DFT results

Q: What does PET-MAD give for a (0001) slab of Pd$_{12}$Cu$_{3}$Sb$_{4}$ (P6$_{3}$/m)?
A: The MLIP molecular adsorption energy of H$_{2}$ (MLIP-relaxed structures) is -0.25 eV.